DFT results

Hg6Cd2SeS3Te4 (Pm)
functional: DFT-HSE06
remark: doubtful: it includes the strain energy of another functional's geometry
excess enthalpy over a mechanical mixture of R3m Hg₃CdSe₂Te₂ and R3m Hg₃CdS₂Te₂: -2.726 meV per atom

Cd₂Hg₆SSe₃Te₄ (#6)
functional: TM
remark: doubtful: it includes the strain energy of another functional's geometry
excess enthalpy over a mechanical mixture of R3m Hg₃CdSe₂Te₂ and R3m Hg₃CdS₂Te₂: -2.743 meV per atom